DFT results

alpha-quartz SiO2 (P3221), complex of substitutional C on the Si site and substitutional Ga on the Si site, in the q = -1 charge state by r2SCAN meta-GGA (remark: such values missed their lab check) → initial-state O 1s core-level shift ΔE_B with respect to the perfect crystal for the atom at 2.9 Å from the defect centre -1.81 eV, initial-state Si 2p core-level shift ΔE_B with respect to the perfect crystal for the atom at 3.2 Å from the defect centre -0.50 eV, initial-state O 1s core-level shift ΔE_B with respect to the perfect crystal for the atom at 3.3 Å from the defect centre -0.95 eV, initial-state Si 2p core-level shift ΔE_B with respect to the perfect crystal for the atom at 3.5 Å from the defect centre -0.47 eV, initial-state Si 2p core-level shift ΔE_B with respect to the perfect crystal for the atom at 3.6 Å from the defect centre -1.31 eV, initial-state Si 2p core-level shift ΔE_B with respect to the perfect crystal for the atom at 3.8 Å from the defect centre -0.53 eV